When SrCo₂In₂ in I4/mmm (fixed SrIr₂In₂ cell) is calculated with BEEF-vdW, the net magnetic moment is 0.45 μB per atom. We ran SevenNet-0 (machine-learned potential) on ZrNbMo in Imma and found that its bulk modulus is 165 GPa. We ran PET-OMat-S (machine-learned potential) on antiperovskite Fe₃PdN and found that its formation energy is -0.13 eV per atom. We ran r2SCAN meta-GGA on IrRu7 in Fm-3m and found that its density of states within about 0.2 eV of the Fermi level is 0.950 states/eV per atom. We ran HSE06 hybrid DFT on MgCl2 in I-42d and found that its computed band gap is 6.76 eV. Experimentally, MgCl2 (R-3m) has a band gap of 9.2 eV. When Nb₂VMn₃Al₆ in Imm2 is calculated with HSE06 hybrid DFT, the highest zone-centre vibration of the computed cell is 432.1 cm⁻¹ and the energy of mixing from VMnAl2 and NbMnAl2 in the F-43m structure is 0.937 meV/atom. We ran HSE06+D3 on AsSeBr in P21/m and found that its mean distance from the As site to its 6 nearest neighbours is 2.723 Å. We ran rVV10 on W₂Mo₂SeS₇ in P1 and found that its mean electron effective mass is 0.77 electron masses. We ran HSE06 hybrid DFT on LuInSe₂ in R3m and found that its volume is 27.9 Å³ per atom. We ran MACE-MPA-0 (machine-learned potential) on Rh₂CuAl in P4/mmm and found that its shear modulus (Hill average) is 90.22 GPa, its Young's modulus (Hill average) is 233.4 GPa, its elastic constant C11 is 329.0 GPa, its elastic constant C12 is 90.10 GPa, its elastic constant C13 is 153.2 GPa and its elastic constant C33 is 247.0 GPa. When WNbC₂ in R3m is calculated with TM, the density of states within about 0.2 eV of the Fermi level is 0.364 states/eV per atom and the mean Fermi velocity is 4.955 10⁵ m/s. When In₂Al₂P₃As in R3m (-1.5% biaxial strain parallel to (0001)) is calculated with PET-OMAD-S (machine-learned potential), the energy relative to the unstrained cell is 4.821 meV/atom and the mean in-plane stress, positive in tension is -2.222 GPa. When Sc₃VO₄Br₄ in Fmm2 is calculated with PBEsol+SOC, the net magnetic moment is 0.17 μB per atom. We ran MACE-MPA-0 (machine-learned potential) on Zn₃InGaO₆ in R3m and found that its volume is 12.3 Å³ per atom. We ran DFT (PBEsol) on InSnSb in P3m1 and found that its volume is 28.2 Å³ per atom. When GaPbIO6 in P312 (+1% biaxial strain in the (0001) plane, other dimensions held) is calculated with DFT-LDA, the mean electronic relative permittivity is 4.581 and the long-wavelength refractive index (mean over directions) is 2.140. When BaGa₂PbO₆ in R3̄ is calculated with MACE-MPA-0 (machine-learned potential), the formation energy is -1.90 eV per atom. We ran rSCAN on Al₄PAs₃ in Pmm2 (remark: doubtful: it includes the strain energy of another functional's geometry) and found that its formation energy is -0.67 eV per atom. When KICl₂ in R3̄m is calculated with DFT (PBEsol), the lowest optical phonon at the zone centre (negative if imaginary) is 18.53 cm⁻¹, the mean electronic relative permittivity is 3.506, the long-wavelength refractive index (mean over directions) is 1.872 and the birefringence (extraordinary less ordinary index) is 0.529. When IrSn in Cmcm is calculated with OFR2, the density of states within about 0.4 eV of the Fermi level is 0.430 states/eV per atom. We ran HSE06 hybrid DFT on Pb2Cd2S3Te in Pm (+4.5% uniaxial strain along [010]) and found that its volume is 31.1 Å³ per atom. When Rb2LaYTe4 in P2/m is calculated with DFT (PBEsol), the mean electronic relative permittivity is 6.535 and the long-wavelength refractive index (mean over directions) is 2.556. We ran r²SCAN+rVV10 on calcium titanate-type MgAl₂O₄ and found that its formation energy is -3.22 eV per atom. Experimentally, MgAl2O4 (Fd-3m) has a formation enthalpy of -548.76 kcal/mol (298 K). When CaFeBiHfO₆ in R3 is calculated with DFT-LDA (remark: not the ground state), the computed band gap is 0.50 eV.